First-principles data

polar orthorhombic (Pca21) HfO2 with Sc on 6.25% of the cation sites and W on 3.12% of the cation sites (stress-free, one quasi-random Hf29Sc2WO64 cell, uniform polarization reversal through the tetragonal structure) was studied in PBEsol (remark: not checked against measurements), where its energy barrier for polarization reversal equals 70.6 meV per formula unit, its relative energy of the reversed state (initial state = 0, dopants not redistributed) equals -1.9 meV per formula unit and its spontaneous polarization P_s (half the switched charge along c) equals 54.1 μC/cm2. Within HISS, C on O's site in rutile SnO2 in P42/mnm (net spin 0 μB at charge 0 and 1 μB at charge -1) (remark: one charge is never the lowest (negative U); a lower electronic state was found; such values missed their lab check) is found to have an energy released on relaxing charge state 0 from the equilibrium geometry of charge state -1 to its own of 0.91 eV, an electron–phonon coupling strength (Huang–Rhys factor) in charge state 0, from the geometry of charge state -1 of 21, a ħω_eff, charge state q = 0, along the 0/-1 configuration coordinate of 35 meV, an energy released on relaxing charge state -1 from the equilibrium geometry of charge state 0 to its own of 0.91 eV, an electron–phonon coupling strength (Huang–Rhys factor) in charge state -1, from the geometry of charge state 0 of 21 and a ħω_eff, charge state q = -1, along the 0/-1 configuration coordinate of 37 meV. gaseous BCl3(NMe3) (name: trichloro(trimethylamine)boron) was studied in binary-encounter-Bethe (BEB) theory on G0W0 levels//ωB97X-D3(BJ) (remark: not checked against measurements), where its electron energy at the peak of the ionisation cross section equals 71 eV. Within r2SCAN ΔSCF on r2SCAN+rVV10 geometries, a surface Hf atom (bonded to 6 O, and to O of the adsorbate; 1.2 Å below the adsorbate-free surface's top heavy atom) beside intact adsorbed N2O on hydroxylated (001) face of monoclinic-phase HfO2 bearing 7.6 bridging OH groups per square nanometer (coverage 0.95 per nm²) (remark: its lab check passed, but had no case like this; less sure for a transition metal in a compound) is found to have a Hf 4f7/2 core-level shift with respect to the substrate line of 0.07 eV, an initial-state term of ΔE_B(Hf 4f7/2) relative to the substrate line of -0.14 eV and a Hf 4f7/2 core-level shift from the substrate line (final-state part only) of 0.21 eV. Within r2SCAN, a Ga atom (bonded to 4 O; 3.88 Å from the defect) at an O vacancy (charge +2; the missing O was bonded to 2 In and 1 Ga; nearest metals In at 2.3 Å, In at 2.4 Å, Ga at 3.3 Å, In at 3.4 Å and In at 3.6 Å) in amorphous In-Ga-O with In:Ga = 1:1 (remark: not checked against measurements; a learned potential made the glass; without the cell's charged background, about 0.2 eV higher per unit of positive charge; with the core hole its sign may differ) is found to have a Ga 1s BE shift (initial state only) vs. mean Ga BE of the defect-free film of 0.22 eV and an initial-state Ga 1s core-level shift (CLS) from the same atom's binding energy in the pristine structure of 0.04 eV. Within r2SCAN+rVV10, a Ge dangling bond (backed by three O) near the interface of nitrided GeO2 on Ge(001) (5.1 Å into the amorphous GeO2 from interface 1, total charge 0, reaction: Ge• + HF → Ge-F + H) (remark: one path at one site in one model; the released atom ends up bonded, not free; not checked against measurements) is found to have a forward reaction barrier of 1.61 eV, an E_TS − E_FS of 1.68 eV and an energy of reaction (final minus initial state) of -0.07 eV. AlHF2* dissociation to AlHF* + F* at the (111) surface of iridium was studied in RPBE//rev-vdW-DF2 (remark: a bond is so stretched that an adsorbate may be little more than its pieces; no saddle was found on the path), where its E_a along the proposed path (from the adsorbed reactant) equals 1.11 eV. Within LC-ωPBE, a Ga DB backed by three As atoms near the GaAs(110)/HfO2 interface (1.0 Å into the GaAs from interface 2, the lower (110) face of GaAs against HfO2, total charge 0, reaction: Ga• + HCl → Ga-Cl + H) (remark: one path at one site in one model; an end point may not be fully relaxed; not checked against measurements) is found to have an asymptotic reaction energy (separated reactants to separated products) of 0.59 eV. the gas-phase dissociative ionization e⁻ + AlMe3(py) → AlMe2(py)⁺ + CH3 + 2 e⁻ (py: pyridine) was studied in CCSD(T)//ωB97X-D3(BJ) (remark: not checked against measurements), where its thermochemical onset at 0 K equals 8.09 eV. Within r2SCAN molecular dynamics, the recoil ejection of Mo from the surface of initially bare Mo(110), then modified (added N: 1.2 per nm²) (kick along the outward normal to the Mo atom, which has 10 Mo-Mo and 1 Mo-N bonds to the surface and lies 1.10 Å below the highest atom, 0.84 nm² cell at 0 K) (remark: this method missed its lab check on differences between elements' cohesive energies; it passes close to another atom) is found to have a threshold recoil energy of 9.39 eV and a minimum recoil energy for ejection over the removal energy at frozen geometry of 1.31. Vacancy-mediated In diffusion in TiN in #225 (on N's site, paired with a vacancy of N) was studied in r2SCAN, where its Bader charge on In in the most stable configuration equals -0.78 e, its m_In, lowest-energy state equals 0 μB, its relaxation volume Ω_rel of the lowest-energy state equals 19.4 Å3, its minimum In-Ti distance in the ground state equals 2.35 Å and its minimum In-N distance in the ground state equals 2.94 Å. H at an interstitial site next to Sc on the Al site in wurtzite AlN in #186 (net spin 0 μB at charge +1 and 1 μB at charge 0, in a metastable form at charge 0) was studied in r2SCAN (remark: one charge is never the lowest (negative U); such barriers missed their lab check, and real ones can be far lower), where its E_b,n (classical, CC diagram, q = +1 before capture) equals 0.02 eV and its nonradiative electron capture barrier in the Marcus approximation, charge state +1 before capture equals 0.03 eV. Within PBEsol, the band of the S-H stretch of weakly hydrogen-bonded SH bonded to Ge (one mode per cell) at the reacting site before the step S-H* + HfCl4 → S-HfCl3* + HCl on Ge(100)-(2×1) with coadsorbed SH and H (one pair per dimer, all SH along one edge of the dimer row) (1.3 nm² cell) is found to have a harmonic vibrational wavenumber ν̃ of 2435 cm^-1. aqueous hydrolysis of the silicon–nitrogen bond by H2O in silicon nitride modeled as the SiF3-NHSiH3 cluster (6 further explicit waters, in pure water, associative path) was studied in LC-ωPBE-D3(BJ)/SMD//B3LYP-D4 (remark: this method missed its lab check; in ωB97M-V/SMD it lies below a neighboring minimum, so is no barrier from that side; the vibrations don't confirm a saddle), where its G_rel of the Si–O bond-forming, H-transfer transition state TS1 (25 °C, zero at separated reactants) equals 25.6 kJ/mol. C on O's site next to S on O's site in beta-Ga2O3 in C2/m (charge +1, spin 1/2, on the O site with 3 Ga at a mean 1.91 Å and the O site with 3 Ga at a mean 1.91 Å, about C1 symmetry, nucleus: O with 3 Ga at 1.84 to 1.92 Å, 2.9 Å from the atom with the most spin) was studied in r2SCAN on HSE06 geometries (remark: this charge is never the stable one; in a test radical the isotropic part was over 25% off the all-electron value), where its ¹⁷O isotropic hyperfine coupling constant equals -13.9 MHz and its ¹⁷O dipolar hyperfine coupling T (A∥ = a_iso + 2T) equals -5.43 MHz. Al on Zr's site next to Sc on Zr's site in monoclinic ZrO2 in P21/c (charge -1, spin 1/2, about C1 symmetry, nucleus: O with 3 Zr at 2.05 to 2.19 Å, 2.77 Å from the atom with the most spin) was studied in DD-PBE0 on HSE06 geometries (remark: this charge is never the stable one), where its ¹⁷O isotropic hyperfine coupling constant equals -7.71 MHz, its ¹⁷O dipolar hyperfine coupling T (A∥ = a_iso + 2T) equals -6.48 MHz, its eQV_zz/h at the ¹⁷O nucleus equals 1.02 MHz and its site spin magnetisation (Voronoi-cell integration) equals 0.036 electrons. SiHI2 adsorbed on Si-terminated IrSi(011) (axes b < a < c) precovered with 7.6 Si per nm² (1.57 nm² cell) was studied in optB88-vdW//rev-vdW-DF2 (remark: the same calculation in rev-vdW-DF2 missed its lab check on clean surfaces), where its ΔE_f (vs. HI(g), SiH4(g), H2(g)) equals -3.72 eV. Within PBE0-D3(BJ), the gas-phase reaction MoCl5(PH3) → MoCl5 + PH3 (remark: this method missed its lab check) is found to have a ΔrS(298 K, 1 bar) of 148 J/(mol K). Within DD-PBE0 on HSE06 geometries, P on the Si site next to P on the C site in 4H-SiC in #186 (4H polytype, charge +1, spin 1/2, on the hexagonal site of C and the quasi-cubic site of Si, about Cs symmetry, nucleus: P with 3 C at 1.79 to 1.80 Å and 1 P at 2.20 Å, part of the defect and with the most spin) (remark: this charge is never the stable one; the isotropic part lacks core polarization) is found to have an isotropic component of the phosphorus-31 hyperfine tensor of 99.5 MHz and a dipolar ³¹P hyperfine coupling T (A∥ = A_iso + 2T) of 86.1 MHz. Within HSE06, F on O's site next to a vacancy of O in α-Al2O3 in R-3c (net spin 1 μB at charge 0 and 0 μB at charge -1) (remark: such values missed their lab check) is found to have an energy released on relaxing charge state 0 from the equilibrium geometry of charge state -1 to its own of 1.34 eV, an electron–phonon coupling strength (Huang–Rhys factor) in charge state 0, from the geometry of charge state -1 of 20, a ħω_eff, charge state q = 0, along the 0/-1 configuration coordinate of 58 meV, an energy released on relaxing charge state -1 from the equilibrium geometry of charge state 0 to its own of 1.31 eV, an electron–phonon coupling strength (Huang–Rhys factor) in charge state -1, from the geometry of charge state 0 of 19 and a ħω_eff, charge state q = -1, along the 0/-1 configuration coordinate of 59 meV. wurtzite AlN co-doped with Zn (16.7% of cation sites) and Si (16.7% of cation sites) ((0001) film at +3% biaxial strain, one quasi-random Al32Zn8Si8N48 cell, uniform polarization reversal through the layered hexagonal structure) was studied in r2SCAN+rVV10, where its V‡ per cation site equals 19.20 Å3, its (c/a)_TS equals 1.365 and its calculated band gap (at the transition state) equals 2.79 eV. An O atom (bonded to 2 Ga and 2 Zn; 3.82 Å from the defect) at interstitial H (charge +1; as a hydroxyl; nearest metals Ga at 2.3 Å, Zn at 2.3 Å, Ga at 2.7 Å, Ga at 3.0 Å and Ga at 3.6 Å) in amorphous Ga-Zn-O with Ga:Zn = 5:1 was studied in HSE06 on r2SCAN geometries (remark: such values missed their lab check; a learned potential made the glass), where its electric quadrupole coupling constant C_Q of the O-17 nucleus equals 3.43 MHz. Within HSE06, Cl-doped amorphous In-Ga-O (one Cl_O, In:Ga = 2:1) (at an O site originally bonded to Ga at 1.87 Å, Ga at 1.89 Å, In at 2.41 Å, In at 2.47 Å) (remark: a learned potential made the glass; not checked against measurements; one site in one model; includes a lasting rearrangement of the glass) is found to have a Fermi level, counted upwards from the conduction band minimum, at which the ion takes two electrons and parts into a neutral O vacancy and a distant ion (charge +1) of 0.82 eV. the reaction SiCl2* → SiCl* + Cl* on Co/Si-terminated CoSi(100) precovered with 10.2 O per nm² (1.17 nm² cell) was studied in optB88-vdW//rev-vdW-DF2 (remark: the same calculation in rev-vdW-DF2 missed its lab check on clean surfaces' barriers; the surface itself rearranges; the layer rearranges into a lower form than its reference; an adsorbed state may be short-lived; the saddle has no imaginary mode on a rigid slab; counts from the reactant's rearranged layer; may include a further rebuilding of the surface; the top lies below the separated reactants or products), where its reverse activation barrier from the separately adsorbed products equals 0.13 eV.